Within B2GP-PLYP-D3(BJ)//ωB97X-D3(BJ), gaseous TaCl5(OH2) (name: aquapentachlorotantalum) (remark: not checked against measurements) is found to have an IP_vert of 10.69 eV, an ionization energy (adiabatic) of 9.78 eV, a vertical EA of 1.95 eV, an electron affinity (adiabatic) of 2.28 eV and an anion vertical detachment energy of 2.65 eV.